{"compound": "one As atom filling a single Si vacancy 1.9 Å beneath the Co/Si-terminated (110) facet of CoSi2", "method": "rev-vdW-DF2", "As height above the topmost atoms of the clean surface [Å]": -1.83, "off-centre displacement of the arsenic atom [Å]": 0.05, "r(As–nearest Co) [Å]": 2.29, "r(As–nearest Si) [Å]": 2.70, "Bader effective charge of As [e]": -0.06, "max. host atom displacement [Å]": 0.17}
{"compound": "one arsenic atom incorporated on the silicon sublattice in the outermost plane of the silicon-terminated (021) face of ZrSi2", "system": "in the c < a < b setting", "method": "rev-vdW-DF2", "As height above the topmost atoms of the clean surface [Å]": 0.05, "off-centre displacement of the arsenic atom [Å]": 0.06, "r(As–nearest Si) [Å]": 2.42, "r(As–nearest Zr) [Å]": 2.85, "Bader effective charge of As [e]": -0.94, "max. host atom displacement [Å]": 0.04}